Simulation summary

We ran PET-MAD-S 1.6+D3(BJ) (machine-learned potential) on W$_{2}$Se$_{3}$Te (space group P$\bar{3}$m1) and found that its ω$_{max}$(Γ) of the simulation cell is 308.0 cm-1 and its energy difference ΔE with respect to the P3m1 arrangement having 6% dissimilar-atom pairs is -0.788 meV/atom.
When TiBrCl (space group Imma) is calculated with PET-OMat-S (machine-learned potential), the ω$_{max}$(Γ) of the simulation cell is 219.5 cm-1 and the relative energy vs. P4/nmm ordering is -1.096 meV/atom.
When B1 CdO is calculated with LDA, the ω$_{max}$(Γ) of the simulation cell is 435.9 cm-1.
We ran vdW-DF on Zr$_{2}$N$_{2}$O (space group I4/mmm) and found that its ω$_{max}$(Γ) of the simulation cell is 791.0 cm-1.